Computed values

amorphous InGaZnO4 of low density (5.24 g/cm³), In atom (bonded to 5 O; 2.67 Å from the defect) at interstitial H (charge -1; as a hydroxyl; nearest metals In at 2.5 Å, In at 2.7 Å, Zn at 2.8 Å, In at 2.8 Å and In at 3.1 Å) by r2SCAN meta-GGA (remark: such values missed their lab check, which had only other elements; a learned potential made the glass; metals trap two of the electrons, and in HSE06 such forms are almost never as stable as charge +1; includes a lasting rearrangement of the glass) => quadrupole coupling C_Q of ¹¹⁵In -307 MHz, field-gradient asymmetry η 0.53